DFT results

Mg2Rh3Ge (Cmmm)
functional: r2SCAN meta-GGA
Rh 4d partial density of states at the Fermi level per eV per Rh atom: 0.30
Ge 4s partial density of states at the Fermi level per eV per Ge atom: 0.019
Ge 4p partial density of states at the Fermi level per eV per Ge atom: 0.12

ZrNiAl2 (Pnma)
functional: r2SCAN meta-GGA
V/N: 15.7 A^3/atom

RbYHgS3 (Cmcm)
functional: r2SCAN meta-GGA
r²SCAN energy gap without spin-orbit interaction: 2.37 eV

La2Au3InAl4 (P-4m2)
functional: r2SCAN meta-GGA
density of states at the Fermi level with spin-orbit coupling: 0.38 per eV per atom

C13H18N2O5 (P21)
functional: r2SCAN+rVV10
occupation n_2p per C atom: 2.7
occupied C 2p band center relative to the valence band maximum: -5.12 eV
occupation n_1s per H atom: 0.6
occupied H 1s band center relative to the valence band maximum: -5.31 eV
occupation n_2p per O atom: 4.7
occupied O 2p band center relative to the valence band maximum: -3.19 eV

Th2Ge (I4/mcm)
functional: r2SCAN meta-GGA
formation energy from the elements: -0.64 eV atom⁻¹

La3SiTe2 (Immm)
functional: r2SCAN+rVV10
La 5d partial density of states at the Fermi level per eV per La atom: 0.55
La 4f partial density of states at the Fermi level per eV per La atom: 0.079
Si 3p partial density of states at the Fermi level per eV per Si atom: 0.14
Te 5s partial density of states at the Fermi level per eV per Te atom: 0.002
Te 5p partial density of states at the Fermi level per eV per Te atom: 0.056

CoTi4(PO4)6 (R-3)
functional: r2SCAN+U shifted to the HSE06 gap
refractive index at 589 nm (E ⊥ c): 1.88
RI at 589 nm (along c): 1.87